crystal & case & functional & remark & minimum energy thermochemically required for the reaction at 0 K [eV] \\
\hline
dissociative (e,2e) reaction of gas-phase WSCl2 leading to neutral WCl2 and the S⁺ ion & - & B2GP-PLYP-D3(BJ)//ωB97X-D3(BJ) & not checked against measurements; a ground state's spin is unsure & 16.03 \\
gas-phase dissociative ionization e⁻ + phenol → OPh⁺ + H + 2 e⁻ & - & ωB97M-V//ωB97X-D3(BJ) & - & 12.23 \\
O atom elimination from SOI2 upon gas-phase electron capture to leave the SI2⁻ anion & - & r2SCAN-D4//ωB97X-D3(BJ) & not checked against measurements & 1.85 \\
SiCl2⁺ + F + 2e⁻ channel in electron ionization of gaseous SiFCl2 & - & ωB97M-V//ωB97X-D3(BJ) & not checked against measurements & 14.09 \\
the gas-phase dissociative electron attachment e⁻ + IrO(OH) → Ir(OH)⁻ + O & - & ωB97M-V//ωB97X-D3(BJ) & not checked against measurements; a ground state's spin is unsure & 4.40 \\
gas-phase ion-pair formation e⁻ + InEtCl2 → InEtCl⁺ + Cl⁻ + e⁻ & - & r2SCAN-D4//ωB97X-D3(BJ) & not checked against measurements & 7.17 \\
the gas-phase dissociative electron attachment e⁻ + Ta(NEtMe) → Ta + NEtMe⁻ & - & B2GP-PLYP-D3(BJ)//ωB97X-D3(BJ) & not checked against measurements; spin-contaminated; an atom's spin-orbit lowering may be too small & 3.01 \\
gas-phase ion-pair formation e⁻ + Se(OH)(OEt) → Se(OH)⁻ + OEt⁺ (rearranged) + e⁻ & - & r2SCAN-D4//ωB97X-D3(BJ) & not checked against measurements & 7.02 \\
gas-phase dissociative electron attachment e⁻ + GeH2(iBu) → GeH(iBu)⁻ + H & - & r2SCAN-D4//ωB97X-D3(BJ) & not checked against measurements & 1.47 \\
gas-phase ion-pair formation e⁻ + Sn(O)Me2 → SnMe2⁺ + O⁻ + e⁻ & - & CCSD(T)//ωB97X-D3(BJ) & not checked against measurements & 10.09 \\
gas-phase dissociative ionization e⁻ + Rh(allyl)(CO)2 → Rh(CO)2 + allyl⁺ + 2 e⁻ & - & B2GP-PLYP-D3(BJ)//ωB97X-D3(BJ) & not checked against measurements & 11.48 \\
the gas-phase dissociative ionization e⁻ + InEtCl → InEt⁺ + Cl + 2 e⁻ & - & CCSD(T)//ωB97X-D3(BJ) & not checked against measurements & 9.81 \\
the gas-phase dissociative electron attachment e⁻ + SeH(SiH3) → Se(SiH3) + H⁻ & - & ωB97M-V//ωB97X-D3(BJ) & not checked against measurements & 2.45 \\
MgBr⁺ + Br + 2e⁻ channel in electron ionization of gaseous MgBr2 & - & PBE0-D3(BJ)//ωB97X-D3(BJ) & not checked against measurements & 11.71 \\
gas-phase dissociative ionization e⁻ + FeCpCl(CO) → FeCp(CO)⁺ + Cl + 2 e⁻ & - & r2SCAN-D4//ωB97X-D3(BJ) & not checked against measurements; a ground state's spin is unsure & 10.89 \\
gas-phase dissociative ionization e⁻ + Ru(acac) → Ru⁺ + acac + 2 e⁻ & acac: acetylacetonato & PBE0-D3(BJ)//ωB97X-D3(BJ) & not checked against measurements; a ground state's spin is unsure; an atom's spin-orbit lowering may be too small & 10.52 \\
electron-attachment-induced cleavage of vapor-phase MoClBr2 into neutral MoBr2 and the atomic chlorine anion & - & r2SCAN-D4//ωB97X-D3(BJ) & not checked against measurements & 0.45 \\
gas-phase ion-pair formation e⁻ + SiH2(NCMe) → SiH(NCMe)⁺ + H⁻ + e⁻ & NCMe: acetonitrile & B2GP-PLYP-D3(BJ)//ωB97X-D3(BJ) & not checked against measurements & 8.71 \\
Br atom elimination from SiBr4 upon gas-phase electron capture to leave the SiBr3⁻ anion & - & ωB97M-V//ωB97X-D3(BJ) & not checked against measurements & 0.54 \\
gas-phase dissociative electron attachment e⁻ + GeMeCl2 → GeMeCl + Cl⁻ & - & r2SCAN-D4//ωB97X-D3(BJ) & not checked against measurements & -0.74 \\
gas-phase dissociative electron attachment e⁻ + GeH(NMe2) → Ge(NMe2) + H⁻ & - & r2SCAN-D4//ωB97X-D3(BJ) & not checked against measurements & 2.19 \\
gas-phase dissociative ionization e⁻ + Mo(MeCp)(CO)2(NO) → Mo(MeCp)(CO)(NO) + CO⁺ + 2 e⁻ & - & r2SCAN-D4//ωB97X-D3(BJ) & not checked against measurements & 16.25 \\
MoF4⁺ + O + 2e⁻ channel in electron ionization of gaseous MoOF4 & - & PBE0-D3(BJ)//ωB97X-D3(BJ) & not checked against measurements & 15.11 \\
gas-phase dissociative electron attachment e⁻ + BBr3(SMe2) → BBr2(SMe2) + Br⁻ & - & ωB97M-V//ωB97X-D3(BJ) & not checked against measurements & 0.71 \\
Cl atom elimination from InCl3 upon gas-phase electron capture to leave the InCl2⁻ anion & - & PBE0-D3(BJ)//ωB97X-D3(BJ) & not checked against measurements & 0.38 \\
gas-phase dissociative electron attachment e⁻ + Ge(allyl)Cl3 → GeCl3⁻ + allyl & - & r2SCAN-D4//ωB97X-D3(BJ) & not checked against measurements & -1.39 \\
the gas-phase dissociative ionization e⁻ + RhCp(thf) → Rh(thf) + Cp⁺ + 2 e⁻ & thf: tetrahydrofuran & r2SCAN-D4//ωB97X-D3(BJ) & not checked against measurements; a ground state's spin is unsure & 11.82 \\
gas-phase dissociative ionization e⁻ + Ru(CO)3(PMe3) → Ru(CO)3⁺ + PMe3 + 2 e⁻ & - & r2SCAN-D4//ωB97X-D3(BJ) & not checked against measurements & 9.93 \\
gas-phase dissociative electron attachment e⁻ + GeMeCl → GeMe + Cl⁻ & - & r2SCAN-D4//ωB97X-D3(BJ) & not checked against measurements & 0.62 \\
gas-phase dissociative ionization e⁻ + SiMe(OEt) → SiMe⁺ + OEt + 2 e⁻ & - & PBE0-D3(BJ)//ωB97X-D3(BJ) & not checked against measurements; a structure keeps a stray imaginary mode & 11.55 \\
the gas-phase dissociative electron attachment e⁻ + SnCl4(NCMe) → SnCl3(NCMe)⁻ (as loosely held pieces) + Cl & NCMe: acetonitrile & r2SCAN-D4//ωB97X-D3(BJ) & not checked against measurements & -0.74 \\
the gas-phase dissociative electron attachment e⁻ + MnOCl2 → MnOCl⁻ + Cl & - & r2SCAN-D4//ωB97X-D3(BJ) & not checked against measurements; the double hybrid and the other functionals disagree & 0.84 \\